Simulation summary

We ran vdW-DF-cx on Pd2AuAg [C2/m] and found that its lowest optical phonon at the zone centre (negative if imaginary) is 83.64 cm⁻¹.

When PbOSe [P2_13] is calculated with PBEsol, the lowest optical phonon at the zone centre (negative if imaginary) is 51.94 cm⁻¹.

We ran rVV10 on WMoSTe3 [P3m1] (+2.4% shear deformation between [11-20] and [0001]) and found that its lowest optical phonon at the zone centre (negative if imaginary) is 20.92 cm⁻¹.

When K3Ta2NbO9 [P4/mmm] (+6.75% shear strain between [100] and [001]) is calculated with SevenNet-l3i5 (machine-learned potential), the lowest optical phonon at the zone centre (negative if imaginary) is -176.2 cm⁻¹.

When SnSi3Ge4 [Pmm2] (+2% (001) biaxial strain) is calculated with PBE, the lowest optical phonon at the zone centre (negative if imaginary) is 61.09 cm⁻¹.

We ran PBE on Al3PAs2 [P3m1] and found that its lowest optical phonon at the zone centre (negative if imaginary) is 68.33 cm⁻¹, its mean electronic relative permittivity is 9.035, its long-wavelength refractive index (mean over directions) is 3.006 and its birefringence (extraordinary less ordinary index) is -0.003.

As measured, ZnF2 (P42/mnm) has a refractive index of 1.497 (rutile, single crystal). We ran PBE on rutile zinc difluoride [P4_2/mnm] and found that its lowest optical phonon at the zone centre (negative if imaginary) is 68.48 cm⁻¹, its mean electronic relative permittivity is 2.540, its long-wavelength refractive index (mean over directions) is 1.594 and its birefringence (extraordinary less ordinary index) is 0.034.

When In4TeSeS2 [P3m1] is calculated with PET-OMAD-S+D3(BJ) (machine-learned potential), the lowest optical phonon at the zone centre (negative if imaginary) is 23.26 cm⁻¹.

When Co2Ag2AlAs [P3m1] is calculated with PET-OMat-S (machine-learned potential), the lowest optical phonon at the zone centre (negative if imaginary) is 87.53 cm⁻¹.

We ran PET-MAD-S 1.6 (machine-learned potential) on MoO3 [Pm-3m] and found that its lowest optical phonon at the zone centre (negative if imaginary) is -342.9 cm⁻¹.

When Ge5Si3 [P3m1] (uniaxial strain ∥ [11-20]: -0.8%) is calculated with Tersoff (force field), the lowest optical phonon at the zone centre (negative if imaginary) is 78.88 cm⁻¹.

We ran r2SCAN on Pb2HfTiO6 [I4mm] (under 2.5 GPa) and found that its lowest optical phonon at the zone centre (negative if imaginary) is -31.89 cm⁻¹, its mean electronic relative permittivity is 6.160, its long-wavelength refractive index (mean over directions) is 2.482 and its birefringence (extraordinary less ordinary index) is -0.045.

We ran MACE-MPA-0 (machine-learned potential) on V4CN3 [Cmmm] and found that its lowest optical phonon at the zone centre (negative if imaginary) is 21.46 cm⁻¹.

When Ga2PSb [P-4m2] (+0.5% (001) biaxial strain) is calculated with PET-MAD-S 1.6 (machine-learned potential), the lowest optical phonon at the zone centre (negative if imaginary) is 78.99 cm⁻¹.

When CaTiO3 (calcium titanium oxide) [P4mm] is calculated with PET-MAD-S 1.6 (machine-learned potential) (remark: doubtful: it relaxed to a cell whose proportions differ from the given one's by over 8%), the lowest optical phonon at the zone centre (negative if imaginary) is 136.6 cm⁻¹.

When 3R-MoSSe [R3m] (-2% biaxial strain in the (0001) plane) is calculated with PBE+D3(BJ), the lowest optical phonon at the zone centre (negative if imaginary) is 208.2 cm⁻¹.

We ran PBE on ScInN2 [R-3m] and found that its lowest optical phonon at the zone centre (negative if imaginary) is 124.5 cm⁻¹ and its mean electronic relative permittivity is 9.240.

We ran GFN1-xTB (tight binding) on NiSi2 [Fm-3m] (+1.2% biaxial strain in the (001) plane) and found that its lowest optical phonon at the zone centre (negative if imaginary) is 165.8 cm⁻¹.

When Sn2Si4CGe5 [Cm] is calculated with PET-MAD-S 1.6 (machine-learned potential), the lowest optical phonon at the zone centre (negative if imaginary) is 54.38 cm⁻¹.

When TaP (tantalum phosphide) [I4_1md] (uniaxial strain ∥ [100]: -0.8%) is calculated with r2SCAN, the lowest optical phonon at the zone centre (negative if imaginary) is 141.3 cm⁻¹.

We ran optB88-vdW on TaWAs2 [Pmm2] and found that its lowest optical phonon at the zone centre (negative if imaginary) is 71.68 cm⁻¹.

We ran LDA on ZnPbSTe [R3m] (remark: doubtful: it relaxed to a cell whose proportions differ from the given one's by over 8%) and found that its lowest optical phonon at the zone centre (negative if imaginary) is 70.33 cm⁻¹.

When marcasite-type ruthenium diarsenide [Pnnm] (+2% (001) biaxial strain) is calculated with r2SCAN, the lowest optical phonon at the zone centre (negative if imaginary) is 129.2 cm⁻¹.

We ran PET-OMat-S+D3(BJ) (machine-learned potential) on K2Ag2SeTe [P4mm] (+2.4% uniaxial strain along [001]) and found that its lowest optical phonon at the zone centre (negative if imaginary) is 35.52 cm⁻¹.

When TaSi [P6_3/mmc] (under 3 GPa) is calculated with LDA, the lowest optical phonon at the zone centre (negative if imaginary) is 64.18 cm⁻¹.

When ScGa3O6 [R3] is calculated with PBE, the lowest optical phonon at the zone centre (negative if imaginary) is 148.8 cm⁻¹.

When Mn2CoCuGe2 [P-6m2] is calculated with MACE-MPA-0 (machine-learned potential), the lowest optical phonon at the zone centre (negative if imaginary) is 33.18 cm⁻¹.

When SiGe [Pmma] (+2.4% uniaxial strain along [001]) is calculated with Tersoff (force field), the lowest optical phonon at the zone centre (negative if imaginary) is 182.6 cm⁻¹.

Measurements on AlP (cubic, F-43m) find an electronic permittivity of 7.4. When 2H-aluminium phosphide is calculated with PBE, the lowest optical phonon at the zone centre (negative if imaginary) is 105.2 cm⁻¹ and the mean electronic relative permittivity is 8.211.

When NbAlN2 [P-3m1] (-1.2% biaxial strain in the (0001) plane) is calculated with PBE, the lowest optical phonon at the zone centre (negative if imaginary) is 217.7 cm⁻¹.

When rock salt hafnium mononitride [Fm-3m] (uniaxial strain ∥ [001]: -3%) is calculated with RPBE, the lowest optical phonon at the zone centre (negative if imaginary) is 467.6 cm⁻¹.

We ran r2SCAN on KMgP [P4/nmm] and found that its lowest optical phonon at the zone centre (negative if imaginary) is 108.5 cm⁻¹.